First-principles data

Rh10BP4 [R-3m]; r2SCAN; zz component of the B electric-field-gradient tensor in its principal axis system -0.48 ×10²¹ V/m²; (V_xx − V_yy)/V_zz at the B site 0.00; magnitude of e²qQ/h at the B site 0.473 MHz; max. NQR freq. (B) 0.237 MHz
CaLa3Sn12 [P4/mmm]; r2SCAN; heat of formation -0.51 eV per atom
Ti4SnPN2 [#187]; r2SCAN; magnitude of e²qQ/h at the N site 0.030 MHz; max. NQR freq. (N) 0.022 MHz
K2UAs2Se6 [#2]; r2SCAN+rVV10; hole effective mass at 14° from the b axis 8.5 m_e; effective mass of holes at 15° to the a-axis 15 m_e
CrMn2B6 [#71]; r2SCAN; L* value 76; CIELAB a* 0.00; colour coordinate b* 2; C* (CIELAB color) 2
NiPt2Se6 [#12]; r2SCAN+rVV10; zz component of the Ni electric-field-gradient tensor in its principal axis system 1.34 ×10²¹ V/m²; (V_xx − V_yy)/V_zz at the Ni site 0.92; magnitude of e²qQ/h at the Ni site 5.25 MHz; max. NQR freq. (Ni) 2.97 MHz
NpV2O6 [#12]; r2SCAN+U; mean Bader basin volume V_Bader of Np 16.6 Å³; mean Bader basin volume V_Bader of V 6.8 Å³; mean Bader basin volume V_Bader of O 12.6 Å³
K3Fe2Cl8 [P-1]; r2SCAN+U+rVV10; heat of formation -1.63 eV per atom